Simulation summary

| formula | system | functional | remark | quadrupole coupling C_Q of ¹⁷O [MHz] |
|---|---|---|---|---|
| amorphous InGaZnO4 | O atom (bonded to 1 In and 2 Ga; 2.81 Å from the defect) at an O vacancy holding one H (charge -1; as H on metal; the missing O was bonded to 2 In and 1 Ga; nearest metals In at 1.9 Å, In at 2.5 Å, Ga at 3.1 Å, Ga at 3.7 Å and Ga at 3.8 Å) | HSE06 on r2SCAN geometries | such values missed their lab check; a learned potential made the glass; it may ionize in a larger cell; metals trap two of the electrons, and in HSE06 such forms are almost never as stable as charge +1; the sign means little, as η is near 1 | 3.66 |